{"compound": "monoclinic YTaO4 (yttrium orthotantalate)", "space_group": "P2/c", "system": "in the LaTaO4 lattice", "method": "r2SCAN", "mean NN distance [angstrom]": 2.016, "Y-site bond length averaged over the 8 nearest neighbours [angstrom]": 2.525}
{"compound": "trigonal BaLaZn2Si2", "space_group": "P-3m1", "system": "+2% biaxial (0001) strain at constant perpendicular cell length", "method": "HSE06", "D(E) averaged from about 0.2 eV below to about 0.2 eV above E_F [states/eV per atom]": 0.478, "elastic strain energy [meV atom⁻¹]": 9.943, "average in-plane stress (tensile positive) [GPa]": 3.012}
{"compound": "rhombohedral Na2Li2SrP2", "space_group": "R-3m", "method": "r2SCAN", "volume per atom [A^3/atom]": 20.9}
{"compound": "orthorhombic Y2ScInN4", "space_group": "Cmmm", "system": "+1.2% isotropic strain within the (001) plane", "method": "TM", "elastic strain energy [meV atom⁻¹]": 3.972, "average in-plane stress (tensile positive) [GPa]": 4.437}
{"compound": "cubic KAg2AlF6", "space_group": "Fm-3m", "method": "HSE12s", "computed minimum direct band gap [eV]": 5.496}
{"compound": "1T-SnSe2", "space_group": "P-3m1", "system": "+1.5% uniaxial strain along [1-100]", "method": "rVV10", "lowest zone-centre optic mode frequency (negative when imaginary) [cm^-1]": 117.7}
{"compound": "hexagonal YTlSSe", "space_group": "P-6m2", "system": "-1.2% uniaxial strain parallel to [0001]", "method": "PBEsol", "volume per atom [A^3/atom]": 26.2}
{"compound": "rhombohedral LiFe2IO6", "space_group": "R3", "method": "CAM-B3LYP", "volume per atom [A^3/atom]": 11.7}
{"compound": "Mg2AlNbO6", "space_group": "Fm-3m", "method": "HLE17", "remark": "doubtful", "reciprocal of the direction-averaged inverse hole effective mass [m0]": 1.586}
{"compound": "β-cristobalite SiO2", "space_group": "I-42d", "system": "+1% uniaxial strain along [100]", "observed": "unstrained SiO2 (phase not stated): band gap = 9.0 eV (indirect)", "method": "RS-DDH", "computed bandgap [eV]": 10.15}
{"compound": "monoclinic Mg6S5Se", "space_group": "C2/m", "method": "PBEsol", "lowest zone-centre optic mode frequency (negative when imaginary) [cm^-1]": 127.7}
{"compound": "tetragonal LaCoSi", "space_group": "I4_1md", "system": "in the LaPdSi lattice", "method": "HSE06", "remark": "without LO-TO splitting", "highest-frequency Γ mode without LO–TO splitting [cm^-1]": 258}